Calculated properties

[hybrid DFT (HSE06)] Ge-I, boron at an interstitial site, charge -1 (remark: rough, as its electronic state depends on the k-points): minimum boron–germanium separation r_min = 2.01 Å, B–Ge stretching force constant for the nearest Ge atom = 11.4 eV/Å², separation of boron from its 2nd nearest neighbouring germanium atom = 2.06 Å, B–Ge stretching force constant for the 2nd nearest Ge atom = 9.0 eV/Å², 3rd to 4th shortest B–Ge interatomic distance = 2.15 Å, radial force constant per pair for the 3rd to 4th shortest B–Ge distances = 4.9 eV/Å²